Calculated properties

| Crystal | Symmetry | Case | Theory | Surface energy [J/m2] |
|---|---|---|---|---|
| CsTeSe3 | P21/c | (001) surface, 6.5 Å film | DFT-HSE06 | 0.2 |